Task: estimate the r2SCAN with half a core hole result for an O atom (neighbours Ga at 1.81 Å (which has 4 O), Zn at 1.89 Å (3 O), In at 2.08 Å (5 O)) in InGaZnO4 (amorphous, low density, 5.24 g/cm³) (undefected host, quenched structure no. 4, broadening width 1 eV, energies corrected to reproduce the experimental peak in ZnO) (remark: such values missed their lab check; a learned potential made the glass).
Answer: onset energy of the oxygen K-edge NEXAFS spectrum at the 0.25 Mb level 532.69 eV, center of gravity of the O K-edge absorption from 528 to 548 eV 538.60 eV, O K-edge XAS peak position (1st of 2 peaks) 535.3 eV and O K-edge photoabsorption peak location (no. 2 of 2) 537.4 eV